In experiments on Si0.5Ge0.5 (alloy, amorphous), the optical gap is 1.43 eV (film, hydrogenated a-Si,Ge:H, about 50 at.% Ge, magnetron sputtered, Tauc plot). According to WC, zinc-blende Si0.5Ge0.5(110) (6.0 Å film, hydrogen-capped) has a calculated bandgap energy of 1.5 eV.